Computed values

compound & case & method & remark & segregation energy from the film's middle (negative if favorable) [eV per Hf] \\
\hline
a free-standing (110) film of 6 cation layers cut from rutile (P42/mnm) GeO2 & 2×1 cell, bare, doped with 1 Hf for Ge per 36 Å² cell, dopants in the second cation layer & r2SCAN on r2SCAN+rVV10 geometries & the same calculation in r2SCAN+rVV10 missed its lab check & -0.185 \\